According to PBEsol+D3(BJ), a neutral vacant phosphorus site (next to 4 Al) in BAl₃P₂As₂ [P3m1] (32-atom cell, μi = μi(pure element)) has a defect formation energy of 3.74 eV.

According to GGA-PBE, a mercury-for-indium substitution in ScGaInSb₃ [I4mm] (sublattice concentration 1/5) has a substitution energy of 0.37 eV.

According to GGA-PBE, Hf₄SnSrBa₂O₁₂ [I4/mmm] (remark: doubtful: the cell and its end members may not have kept one structure) has an energy of mixing from BaSrHf2O6 and BaSnHf2O6 in the P4/mmm structure of -0.824 meV/atom.

According to GGA-PBE, a (11-20)-oriented Hg₂CdS₃ surface [P3m1] (6.3 Å thick film) has a surface energy of 0.25 J/m².

At the GGA-PBEsol level, a (0001)-oriented C40 tantalum digermanide surface (13.5 Å thick film) shows a work function of 4.43 eV.

At the LDA level, a (0 1 0)-oriented Zr₂HfN₃ surface [Immm] (4.5 Å thick film) shows a work function of 2.94 eV.

At the revPBE level, Cs₂SnI₆ (dicesium tin hexaiodide) [Fm-3m] shows an energy of formation of -0.98 eV per atom.

At the LDA level, a (0001)-oriented ε-diindium trisulfide surface (11.9 Å thick film) shows an electron affinity of 6.14 eV.

According to vdW-DF, a 2D slab of ScAlO₃ [P3m1] (1 ML) has a calculated smallest direct gap of 2.537 eV.

At the LDA level, a lead-for-indium substitution (site 3 of 3) in GaInP₂ [P3m1] (sublattice concentration 1/9) shows a calculated gap between filled and empty levels of 0.000 eV.

At the HSE06@PBE level, a sheet of WMoTe4 [Cm] (2 layers) (remark: doubtful) shows an ionization potential of 4.82 eV.

At the GGA-PBEsol level, a (0 0 1)-oriented Ni₂CoSi₆ surface [Immm] (11.4 Å thick film) shows a density of states within about 0.2 eV of the Fermi level of 0.210 states/eV per atom.